Computed values

* Fe4Ni5 (I4/m), at 15 GPa: PBEsol density of states within about 0.2 eV of the Fermi energy 1.056 states/eV per atom, near-E_F spin polarization -35.64 %, max. atomic spin moment m_s 2.440 μ_B
* ScCrC2 (scandium chromium carbide) (P4/nmm): r2SCAN density of states within about 0.2 eV of the Fermi energy 0.465 states/eV per atom, shear modulus (VRH average) 95.87 GPa, E_VRH 249.3 GPa, c11 303.8 GPa, c12 210.3 GPa, c13 90.03 GPa
* Hf3MoCo2Ge3 (hafnium molybdenum cobalt germanide) (Amm2): PBEsol density of states within about 0.2 eV of the Fermi energy 0.533 states/eV per atom, shear modulus (VRH average) 93.77 GPa, E_VRH 240.8 GPa, ν (Hill average) 0.284, polycrystalline longitudinal elastic wave velocity v_l 5.173 km s⁻¹, transverse sound velocity v_t of the polycrystalline aggregate 2.841 km s⁻¹
* YbPt (Pm-3m), -1.2% biaxial strain in the (111) plane: r2SCAN+rVV10 density of states within about 0.2 eV of the Fermi energy 0.199 states/eV per atom, Fermi-surface average of v_F 3.016 10⁵ m/s, E_strained − E_unstrained 3.203 meV/atom, direction-averaged in-plane stress σ_ip (positive for tension) -2.225 GPa
* LaPt3Ge (lanthanum platinum germanide) (P4mm): PBEsol+SOC density of states within about 0.2 eV of the Fermi energy 0.546 states/eV per atom
* PbTi2ZrO6 (lead titanium zirconium oxide) (Fm-3m), under 8 GPa: r2SCAN (remark: doubtful) density of states within about 0.2 eV of the Fermi energy 0.300 states/eV per atom, max. atomic spin moment m_s 1.053 μ_B
* Pd2BiTe (P-6m2), -1.2% uniaxial strain along [1-100]: MS-PBEl density of states within about 0.2 eV of the Fermi energy 0.500 states/eV per atom, Fermi-surface average of v_F 6.148 10⁵ m/s
* ScLa4SbSe2 (P2/m), constrained to the La4BiSbSe2 lattice: AM05 density of states within about 0.2 eV of the Fermi energy 1.331 states/eV per atom
* V3Pt5 intermetallic (P4/mmm): HSE06 density of states within about 0.2 eV of the Fermi energy 0.472 states/eV per atom
* HfTa2Ge2 (hafnium tantalum germanide) (P4/mbm), +2% uniaxial deformation along [110]: r2SCAN density of states within about 0.2 eV of the Fermi energy 0.249 states/eV per atom, E_strained − E_unstrained 5.233 meV/atom, uniaxial stress (tension positive) 4.755 GPa
* RuCo3GeSi3 (R3), -3% biaxial strain in the (0001) plane, other dimensions held: LDA density of states within about 0.2 eV of the Fermi energy 0.718 states/eV per atom, max. atomic spin moment m_s 0.002 μ_B
* MnPd intermetallic (P4/mmm), +1% biaxial strain parallel to (001): PBEsol+SOC (remark: not the ground state; doubtful: the k-mesh, or the interpolation on it, may be too coarse) density of states within about 0.2 eV of the Fermi energy 0.509 states/eV per atom
* Ca2Hg3Cu2 intermetallic (C2/m): AM05 density of states within about 0.2 eV of the Fermi energy 0.436 states/eV per atom
* Ti2MoPt intermetallic (P4/mmm): WC density of states within about 0.2 eV of the Fermi energy 0.713 states/eV per atom
* CsHfSb (cesium hafnium antimonide) (P4/nmm): TASK density of states within about 0.2 eV of the Fermi energy 0.852 states/eV per atom
* MgLaPd4In2 intermetallic (R-3m): HSE06 density of states within about 0.2 eV of the Fermi energy 0.363 states/eV per atom